Computed values

- hexagonal BeS (P63mc, no. 186): hybrid DFT (HSE06) calculated minimum direct energy gap 5.74 eV
- orthorhombic YBiTe3 (Fddd, no. 70), temperature: 300: Boltzmann equation in r²SCAN isotropic average of the lattice thermal conductivity tensor at 300 K (Boltzmann transport, r2SCAN meta-GGA) 1.30 W/m-K, κ_lat along the lowest-conductivity axis (T = 300 K, BTE, r²SCAN) 1.06 W/m-K, lattice thermal conductivity anisotropy ratio κ_max/κ_min at 300 K (BTE, r2SCAN) 1.48, r2SCAN BTE mode-averaged phonon linewidth normalized by frequency at 300 K 2.42 %, Wigner coherence term as a fraction of the total lattice thermal conductivity at 300 K (r2SCAN, Boltzmann transport) 10.42 %
- orthorhombic SrCuPt2O6 (Cmmm, no. 65), temperature: 300: Boltzmann equation in the hybrid HSE06 phonon ⟨Γ/ω⟩ at 300 K (HSE06, BTE) 0.57 %, HSE06 BTE fraction of phonon thermal conductivity arising from intermode tunneling at 300 K 0.42 %
- rhombohedral CsMo2O6 (R3m, no. 160): r²SCAN+rVV10 (remark: the magnetic order is undecided) largest atomic magnetic moment 0.29 μB, saturation magnetic polarisation Js 0.00 T